Within PBEsol, CaBi2O4 [Fd-3m] is found to have a volume of 17.3 Å³/atom.
monoclinic SrMgSCl2 [P2/m] was studied in rev-vdW-DF2, where its volume equals 25.2 Å³/atom.
Within PBEsol, rhombohedral Al4N3P [R3m] is found to have a volume of 12.4 Å³/atom.
orthorhombic intermetallic AgRu2Al3In [Amm2] (+2.4% (001) biaxial strain) was studied in PET-OMat-S (machine-learned potential), where its volume equals 16.2 Å³/atom.
Within PET-OMAD-S (machine-learned potential), triclinic Cu2Al2Se2TeS [P1] is found to have a volume of 21.7 Å³/atom.
HfTiSSe3 [Pm] was studied in rev-vdW-DF2, where its volume equals 22.5 Å³/atom.
Within MACE-MPA-0+D3(BJ) (machine-learned potential), monoclinic Ag2HgSiOTe3 [Cm] is found to have a volume of 26.1 Å³/atom.
RuAg2O2F4 [C2/m] was studied in r2SCAN, where its volume equals 14.6 Å³/atom.